First-principles data

According to PBEsol+SOC, cubic HfAgZn2 (#225) (keeping the LaAgZn2 lattice) has a bulk modulus B0 of 33 GPa.
According to vdW-DF3-opt1, rhombohedral Ta4TiC5 (#166) has an E_f of -0.8 eV per atom.
At the r2SCAN meta-GGA level, trigonal SrScIr2Ga2 (#164) shows a mean density of states in a window of roughly ±0.2 eV centred on EF of 0.307 states/eV per atom, a Hill shear modulus of 42.80 GPa, a Young's modulus E in the Hill approximation of 110.3 GPa, an elastic stiffness c11 of 189.1 GPa, an elastic stiffness c12 of 91.59 GPa and an elastic stiffness c13 of 39.54 GPa.
At the r2SCAN meta-GGA level, orthorhombic SrScAgTe3 (#63) shows an E_f of -1.3 eV per atom.
At the DFT (PBEsol) level, B2 IrAl shows a V/N of 13 A^3/atom.
At the SevenNet-l3i5+D3(BJ) (machine-learned potential) level, rhombohedral Ga3AlN3P (#160) shows a Hill shear modulus of 56.26 GPa, a Young's modulus E in the Hill approximation of 148.4 GPa, an elastic stiffness c11 of 224.7 GPa, an elastic stiffness c12 of 98.04 GPa, an elastic stiffness c13 of 85.32 GPa and an elastic stiffness c33 of 241.4 GPa.
According to r²SCAN+SOC, ZnHfNbC (P2/m) (on the lattice of MgHfNbC) has a mean density of states in a window of roughly ±0.2 eV centred on EF of 0.529 states/eV per atom.
According to DFT (PBEsol), Lu2O3 (Cmcm) has a computed Eg (direct) of 2.481 eV. When Lu2O3 (cubic, Ia-3) is measured, the band gap is 5.8 eV.
At the DFT-LDA level, monoclinic Ta2NbVC3 (#8) shows a mean density of states in a window of roughly ±0.2 eV centred on EF of 0.457 states/eV per atom.
At the DFT (PBEsol) level, tetragonal Lu2MnIr4As3 (#115) (keeping the La2MnIr4As3 lattice) shows a mean density of states in a window of roughly ±0.2 eV centred on EF of 0.497 states/eV per atom, a spin polarisation in the vicinity of the Fermi level of 0.85 % and a maximum local spin moment of 2.261 μ_B.
According to DFT-LDA, Ca3Ag3BiP2 (P-6) has a lowest optical-branch frequency at the BZ center (negative for an imaginary mode) of 64.97 cm-1.
According to OFR2, monoclinic MgRh6Pt (#12) (remark: doubtful: it includes the strain energy of another functional's geometry) has an E_f of -0.1 eV per atom.
According to DFT (PBEsol), Y4Zn4AlPb (P4/m) (-2.4% biaxial strain in the (100) plane) has a mean density of states in a window of roughly ±0.2 eV centred on EF of 0.676 states/eV per atom, an energy relative to the unstrained structure of 11.33 meV/atom and a direction-averaged in-plane stress σip (positive for tension) of -3.535 GPa.
At the rev-vdW-DF2 level, rhombohedral CH6F6N3Bi (#166) shows a computed Eg (direct) of 0.926 eV.
At the r2SCAN meta-GGA level, orthorhombic Y3Pt4As4 (#71) (keeping the Y3Ni4As4 lattice) shows an average nearest-neighbor distance ⟨dNN⟩ of 2.489 Å and a mean radius of the first coordination shell around the platinum site of 2.377 Å.
At the SevenNet-l3i5 (machine-learned potential) level, tetragonal Y2CuPtGa4Al8 (#139) shows a Hill shear modulus of 20.83 GPa, a Young's modulus E in the Hill approximation of 58.19 GPa, an elastic stiffness c11 of 120.8 GPa, an elastic stiffness c12 of 75.41 GPa, an elastic stiffness c13 of 82.78 GPa and an elastic stiffness c33 of 123.6 GPa.
At the r2SCAN meta-GGA level, tetragonal MgCdSc3Ag (#139) (under biaxial strain of +1% in the (110) plane) shows a mean density of states in a window of roughly ±0.4 eV centred on EF of 0.876 states/eV per atom, an energy relative to the unstrained structure of 1.392 meV/atom and a direction-averaged in-plane stress σip (positive for tension) of 1.000 GPa.
At the HSE06+D3 level, monoclinic Hf4SnSSe9 (#8) shows a computed Eg (direct) of 1.518 eV.
At the HSE06+D3(BJ) level, monoclinic CdAsI (#11) (under biaxial strain of -1.5% in the (001) plane) shows a computed bandgap of 0.0 eV.
According to HSE06 hybrid DFT, tetragonal MnFe5Cd4 (#123) (keeping the MnFe5Ga4 lattice) has a computed bandgap of 0.0 eV.
At the SOGGA11 level, trigonal Fe7Co2 (#164) shows a V/N of 12 A^3/atom.
At the r2SCAN meta-GGA level, orthorhombic Ga4NP2Sb (#25) shows an E_f of -0.2 eV per atom.
According to HSE06 hybrid DFT, trigonal Y3LuSc2O9 (#156) has an E_f of -3.7 eV per atom.
At the DFT (PBEsol) level, monoclinic AuCu4Ag2In2 (#12) shows a mean density of states in a window of roughly ±0.2 eV centred on EF of 0.270 states/eV per atom.
At the BEEF-vdW level, monoclinic ScHf2TaC4 (#10) shows a mean density of states in a window of roughly ±0.2 eV centred on EF of 0.153 states/eV per atom.
According to DD-PBE0, trigonal BaCa2CdSi2O8 (#164) has a computed Eg (direct) of 6.810 eV.
According to r2SCAN meta-GGA, tetragonal Ge4SSe2Te (#123) has a lattice constant a of 4.020 Å, a unit cell dimension c of 11.28 Å, a density of 5.540 g/cc and an average nearest-neighbor distance ⟨dNN⟩ of 2.748 Å.
According to DFT (PBEsol), tetragonal TiNbCu4Al2 (#123) (under biaxial strain of -1% in the (001) plane) has a mean density of states in a window of roughly ±0.4 eV centred on EF of 0.590 states/eV per atom, a spin polarisation in the vicinity of the Fermi level of 0.42 %, a maximum local spin moment of 0.385 μ_B and a direction-averaged in-plane stress σip (positive for tension) of -1.521 GPa.
At the DFT (PBEsol) level, monoclinic GaGeTe3 (#11) shows an average distance from the Ga site to its 4 nearest neighbors of 2.661 Å.
According to PET-OMat-S+D3(BJ) (machine-learned potential), Cd5BeS5Se (Cm) has an E_f of -0.7 eV per atom.
At the DFT (PBEsol) level, tetragonal Mn5Fe2Co3 (#123) (under biaxial strain of +2% in the (100) plane) shows a spin polarisation in the vicinity of the Fermi level of 77.28 %, a maximum local spin moment of 2.678 μ_B, an energy relative to the unstrained structure of 7.963 meV/atom and a direction-averaged in-plane stress σip (positive for tension) of 5.675 GPa.
According to SevenNet-l3i5 (machine-learned potential), rhombohedral CsOsF6 (#166) (+1% strain along [1-100], no Poisson relaxation) has an energy relative to the unstrained structure of 0.213 meV/atom and an applied uniaxial stress (σ > 0 for tension) of 0.336 GPa.